Calculated properties

When interstitial H at the interfaces of SiO2 on both polar surfaces of GaN (1.5 Å into the amorphous SiO2 from interface 1, the Ga face, (0001), of GaN against SiO2, bonded to 1 O at charge +1, bonded to 1 Ga at charge -1) is calculated with HSE06 (remark: one site in one model; a metastable level; the H stays a proton, with its electrons on the stack's own atoms; this method missed its lab check), the E(0/-1) − E_V, with E_V of amorphous SiO2 is 3.16 eV and the CTL (0/-1) depth below the a-SiO2 CBM is 4.31 eV. When the etch step *RuI + *I → RuI2(g) (the Ru is an adatom, and takes I from the terrace) on (0001) surface of ruthenium carrying 4.0 I per nm² on the terrace (in-plane supercell area: 1.01 nm2) is calculated with RPBE//r2SCAN+rVV10 (remark: not checked against measurements; the open-shell product is less sure), the E_des (from the most stable adsorbed form found) is 3.78 eV. We ran binary-encounter-Bethe (BEB) theory on G0W0 levels//ωB97X-D3(BJ) on gaseous InBr (name: indium monobromide) (remark: this method missed its lab check) and found that its maximum total electron ionization cross section σ_max is 9.27 Å². We ran rev-vdW-DF2 on dissociation of adsorbed cyclo[CH2CH2CH2CH2CH2CH] into cyclo[CH2CH2CH2CH2CHCH]* and H* on Ir(100) and found that its transition-state C–H bond length for the bond being broken is 1.48 Å, its transition-state imaginary-mode wavenumber with immobile slab atoms, sign dropped is 789 cm^-1, its transition-state net Bader charge of the adsorbate is 0.05 e and its zero-point vibrational energy correction to the forward reaction barrier is -0.11 eV. We ran ωB97M-V//r2SCAN+rVV10 on the etch step (*O)4Si + HF(g) → (*O)3SiF + *OH (HF breaking the Si-O back bond) on bare α-quartz SiO2(0001), closed by siloxane bridges (1.44 nm² cell) (remark: not checked against measurements) and found that its energy of reaction at the most stable site found, referenced to the separated reactants is -1.06 eV. We ran r²SCAN on a Ga atom (with a share of the trapped electrons; neighbours O at 1.89, 1.92 and 2.09 Å; nearest metal In at 2.66 Å; 2.71 Å from the defect) at interstitial H (charge -1; as a hydroxyl; nearest metals Ga at 2.5 Å, In at 2.7 Å, Ga at 2.7 Å, Ga at 2.9 Å and Ga at 2.9 Å) in amorphous In-Ga-O with In:Ga = 1:5 (remark: such values missed their lab check; a learned potential made the glass; metals trap two of the electrons, and in HSE06 such forms are almost never as stable as charge +1) and found that its ⁷¹Ga quadrupole coupling C_Q (eQV_zz/h) is 19.3 MHz and its η_Q is 0.47. We ran r²SCAN on Hf0.75Zr0.25O2:Sc (Pca2₁, 12.5% cation-site substitution, 3.12% of O sites vacant for charge balance) (σ = 0, Hf21Zr7Sc4O62 SQS (one configuration), homogeneous P reversal through P4_2/nmc) (remark: not checked against measurements) and found that its ΔE_sw (switching barrier) is 29.7 meV per formula unit, its relative energy of the reversed state (initial state = 0, dopants not redistributed) is 6.1 meV per formula unit and its spontaneous polarisation along c, taken as half the switched charge is 41.2 μC cm⁻². We ran optB88-vdW on rev-vdW-DF2 geometries on an ordered monolayer of the phosphonic acid C11H26NO3P (R-PO(OH)2 → RPO3H* + H*, R = 11-aminoundecyl, H* on a surface anion) on clean monoclinic ZrO2(-111) (2.25 molecules/nm², 1 per cell) (remark: not checked against measurements; protons moved, so the layer isn't quite the equation's product) and found that its grafting energy per molecule from the vapour onto the ungrafted surface (favourable when negative) is -4.64 eV.